Formula, Case, Theory, Remark, Mo 3d5/2 core-electron binding energy (CEBE) from EF on a scale anchored to one measured line [eV], Mo 3d5/2 BE shift from the substrate signal [eV]
Mo(110) surface with a 1/2 ML (2×1) oxygen overlayer in threefold sites, "surface Mo atom (bonded to O and 10 Mo, and to Zn of the adsorbate; 1.2 Å below the adsorbate-free surface's top heavy atom; one of 2 alike) beside reacted ZnEt2 (split into C2H5Zn (on Mo) and C2H5 (on Mo)), at a coverage of 0.89/nm²", RPBE ΔSCF on r2SCAN+rVV10 geometries, "its lab check passed, but had no case like this; other products may be lower", 227.88, -0.02